Computed values

1. Hf$_5$TaC$_4$ in C2/m: r2SCAN net magnetization 0.00 μB per atom
2. CeThTi$_6$O$_{16}$ (110) surface in Cm: r2SCAN E$_{ads}$(H$_2$O) -1.22 eV
3. trigonal CsTa6C3Se6 in #162: r2SCAN volume 21.8 Å³/atom
4. cubic La$_2$O$_3$ in Ia-3, F$_{i}$ defect: r²SCAN, against HSE06's band edges E$_C$ − E$_D$ 3.88 eV, distance of the deepest charge transition level from the closer band edge 1.05 eV, acceptor transition level relative to the valence band maximum 1.05 eV